Simulation summary

- Bi4MnS7 (C2/m, monoclinic): r2SCAN meta-GGA single-crystal elastic constant C11 68.5 GPa, single-crystal elastic constant C12 27.0 GPa, single-crystal elastic constant C13 20.1 GPa, single-crystal elastic constant C22 97.6 GPa, single-crystal elastic constant C23 15.9 GPa, single-crystal elastic constant C33 56.1 GPa
- Ag7Al2Mg2 (Imm2, orthorhombic): r2SCAN meta-GGA N_4d(EF) of Ag in states/(eV·Ag atom) 0.029, N_3p(EF) of Al in states/(eV·Al atom) 0.33